First-principles data

r2SCAN+rVV10 run on tetragonal AlGaAs₂(100) [zincblende (110)]/zircon-type CaCrO₄(101) finished: ideal work of separation (W_sep) = 0.96 J/m², d_min (film–substrate) = 1.80 Å, dipole potential step across the interface = -1.05 eV
r2SCAN+rVV10 run on CrB-type NiB(010)/orthorhombic BaTiO₃(100) (remark: this method failed a lab check: work of separation) finished: ideal work of separation (W_sep) = 2.01 J/m²
r2SCAN+rVV10 run on Ce(111) in contact with Ta₂C(01−11) (anti-CdI2 type) finished: separation work = 3.24 J/m², min(W_sep, 2γ_metal) = 2.87 J/m², contact angle θ = 0 degrees, interface distance d_int = 2.52 Å
r2SCAN+rVV10 run on tetragonal Mo₂B(001)/hexagonal LaCu₂(10-11) finished: ideal work of separation (W_sep) = 3.17 J/m², d_min (film–substrate) = 2.49 Å, contact potential difference (CPD) = 1.76 eV
r2SCAN+rVV10 run on fcc Ag(100)/cubic SrTiO₃(100) (remark: this method failed a lab check: work of separation) finished: ideal work of separation (W_sep) = 1.06 J/m²
r2SCAN+rVV10 run on P63/mmc Ti3Al(10-10) on P6/mmm BaAg5(10-10) finished: ideal work of separation (W_sep) = 2.76 J/m², d_min (film–substrate) = 2.69 Å, contact potential difference (CPD) = -0.58 eV
r2SCAN+rVV10 run on hexagonal Zr(0001)/fcc Rh(111) finished: ideal work of separation (W_sep) = 5.71 J/m², d_min (film–substrate) = 2.48 Å, contact potential difference (CPD) = -0.93 eV
r2SCAN+rVV10 run on cubic Lu₂O₃(110)/cubic HfO₂(110) finished: ideal work of separation (W_sep) = 3.53 J/m², d_min (film–substrate) = 2.06 Å, dipole potential step across the interface = -0.81 eV